Computed values

PBEsol ΔSCF on r2SCAN+rVV10 geometries gives a surface As atom (bonded to 3 In, and to W of the adsorbate; 0.4 Å below the adsorbate-free surface's top heavy atom) beside the adsorbed product of the step WF6 → WF5* + F* on clean InAs(110) (adsorbate coverage of 0.64 per nm²) (remark: its lab check passed, but had no case like this; the product may have lower forms; less sure, as electrons probably drifted into a level that the hole pulls down) a binding energy offset of the arsenic 3d5/2 photoemission peak from the substrate's own peak of 0.22 eV.
PBEsol ΔSCF on r2SCAN+rVV10 geometries gives a surface As atom (bonded to 2 Ga, and to O of the adsorbate; 0.2 Å above the adsorbate-free surface's top heavy atom) beside adsorbed atomic O on clean GaAs(110) (adsorbate coverage of 0.74 per nm²) (remark: its lab check passed, but had no case like this; a bond of the surface opens) a binding energy offset of the arsenic 3d5/2 photoemission peak from the substrate's own peak of 0.51 eV.